{"compound": "ordered W0.5Mo0.5O3", "space_group": "Pm", "method": "PBE", "remark": "doubtful: it includes the strain energy of another functional's geometry", "E_rel (reference: P21/m ordering, 0% unlike pairs) [meV per atom]": -1.892}